Calculated properties

Within r2SCAN+rVV10, a shorted capacitor of polar (Pca21) Hf0.5Zr0.5O2 (001) between W(110) electrodes (8 cation planes thick, ordered alloy, bcc W strained to fit the film, abrupt single-domain model, polarization counted from cubic fluorite, with W in place of all the outermost cations and 1 O added for each outermost cation at its top interface, polarized away from the top interface) (remark: not checked against measurements; the film became distorted at an interface) is found to have an out-of-plane internal field E_int in the film (positive if parallel to the polarization) of -2.5 MV/cm.
monoclinic P21/c Hf0.75Zr0.25O2 with 12.5% cation-site Sc doping and 3.12% of O sites vacant for charge compensation (cell and ions relaxed to zero stress, single Hf21Zr7Sc4O62 SQS cell) was studied in r2SCAN+rVV10 (remark: not checked against measurements), where its Hill average of the bulk modulus, KH equals 192 GPa and its Hill-averaged shear modulus equals 94 GPa.
Within r2SCAN, an In atom (bonded to 5 O; 2.82 Å from the defect) at interstitial H (charge -1; as a hydroxyl; nearest metals Zn at 2.4 Å, Zn at 2.6 Å, In at 2.7 Å, In at 2.8 Å and In at 2.8 Å) in amorphous indium zinc oxide with an atomic In:Zn ratio of 2:1 (remark: not checked against measurements; a learned potential made the glass; it may ionize in a larger cell; metals trap two of the electrons, and in HSE06 such forms are almost never as stable as charge +1; without the cell's charged background, about 0.2 eV higher per unit of positive charge; with the core hole its sign may differ) is found to have an In 1s XPS binding energy shift (initial-state approximation) referenced to the mean of all In sites in the defect-free film of 0.17 eV and an initial-state contribution to the In 1s binding energy shift, referenced to the same atom with no defect present of 0.07 eV.
Within r2SCAN, the 48 Zn atoms in amorphous indium zinc oxide with an atomic In:Zn ratio of 1:2 (defect-free, melt-quenched sample 7) (remark: such values missed their lab check; a learned potential made the glass) is found to have a site-averaged absolute value of C_Q for ⁶⁷Zn (all Zn sites) of 21.2 MHz, a mean absolute value of C_Q (e²qQ/h) for ⁶⁷Zn in the 36 ZnO4 polyhedra of 20.5 MHz and a mean absolute value of C_Q (e²qQ/h) for ⁶⁷Zn in the 10 ZnO5 polyhedra of 17.2 MHz.
Within rev-vdW-DF2//r2SCAN+rVV10, the etch step (*Ge)2(*GeBr)GeBr + H2O(g) → (*Ge)2(*GeBr)Ge(OH) + HBr(g) (H2O replacing Br) on Ge(100)-(2×1), with one Br on each dimer atom (1.28 nm² cell) (remark: r2SCAN+rVV10 missed its lab check on barriers) is found to have an intrinsic activation barrier (referenced to the adsorbed reactants) of 1.08 eV, a barrier height relative to the separated reactants of 0.62 eV, a backward barrier from the surface-bound products of 0.19 eV and an effective activation energy Ea,eff (largest rise from any state to any subsequent state, desorption included) of 1.18 eV.
Within r2SCAN, an O atom (bonded to 1 In and 2 Ga; 3.71 Å from the defect) at interstitial H (charge +1; as a hydroxyl; nearest metals Ga at 2.4 Å, Ga at 2.4 Å, Zn at 2.4 Å, Ga at 2.8 Å and Zn at 3.1 Å) in amorphous In-Ga-Zn oxide (In:Ga:Zn = 1:4:1) (remark: such values missed their lab check; a learned potential made the glass) is found to have a ¹⁷O quadrupolar coupling constant C_Q of 5.71 MHz and a ηQ of 0.22.
Within HISS, interstitial H near the a-La2O3/a-HfO2 interface (depth of 3.8 Å in amorphous HfO2 from interface 1, 1 O neighbor(s) in charge state +1, 2 Hf and 2 La neighbor(s) in charge state -1) (remark: one site in one model; shallow levels aren't counted; its depth differs with its charge) is found to have a lowest-formation-energy charge state with the Fermi level at the valence band edge of amorphous La2O3 of 1 e and an equilibrium defect charge in the n-type limit, EF = EC of amorphous La2O3 of -1 e.
The P_S-N_S associate in 2H-MoS2 (2H polytype, at the measured lattice, charge 0, C3v symmetry, local vibrational mode: the highest of 2, 2-fold degenerate) was studied in r2SCAN (remark: the structure may be metastable in r2SCAN), where its vibrational frequency in the harmonic approximation equals 656 cm-1, its wavenumber ν̃ in the harmonic approximation from the smaller displacement set of the XC functional comparison equals 659 cm-1 and its harmonic frequency ω with nitrogen-15 substituted for the defect's nitrogen-14 atom equals 636 cm-1.
Within r2SCAN, an O atom (bonded to 4 In; 3.20 Å from the defect) at interstitial H (charge -1; as a hydroxyl; nearest metals In at 2.6 Å, In at 2.7 Å, In at 2.8 Å, In at 2.8 Å and In at 2.9 Å) in amorphous In2O3 (remark: not checked against measurements; a learned potential made the glass; metals trap two of the electrons, and in HSE06 such forms are almost never as stable as charge +1; includes a lasting rearrangement of the glass; without the cell's charged background, about 0.2 eV higher per unit of positive charge; with the core hole its sign may differ) is found to have an O 1s XPS binding energy shift (initial-state approximation) referenced to the mean of all O sites in the defect-free film of 0.24 eV and an initial-state contribution to the O 1s binding energy shift, referenced to the same atom with no defect present of 0.07 eV.
Within LDA, a bilayer of WSiGeN4 (N-Si-N-W-N-Ge-N from the bottom) on MoSi2N4 in AbBcBbA CaAbAaC stacking (atomic planes listed from the bottom, A/B/C for anions, layers strained to share one in-plane unit cell) (remark: not checked against measurements) is found to have an energy of the valence band top measured from the vacuum level above of -5.820 eV and an E_CBM − E_vac (top side) of -4.624 eV.
Within rev-vdW-DF2, the elementary step SiFI* → SiF* + I* at the Co/Si-terminated (110) surface of CoSi2 (remark: this method missed its lab check) is found to have an ETS − EIS, with the adsorbed reactant as initial state of 0.24 eV.
Within r2SCAN ΔSCF on r2SCAN+rVV10 geometries, a surface Hf atom (bonded to 7 O, and to Br of the adsorbate; 2.2 Å below the adsorbate-free surface's top heavy atom; one of 2 alike) beside intact adsorbed SiBr4 on (-111)-oriented monoclinic HfO2 after surface hydroxylation (2.3 × 10¹⁴ terminal and 2.3 × 10¹⁴ bridging OH groups/cm²) (coverage 0.76 × 10¹⁴ cm⁻²) (remark: its lab check passed, but had no case like this; partly dissociated, with a bond stretched by over 18%; at best metastable, as a reacted form is lower; less sure for a transition metal in a compound) is found to have a Hf 4f7/2 BE shift from the substrate signal of 0.15 eV, an initial-state contribution to the substrate-referenced hafnium 4f7/2 binding-energy shift of 0.13 eV and a final-state relaxation term in BE(Hf 4f7/2) − BE(substrate Hf 4f7/2) of 0.02 eV.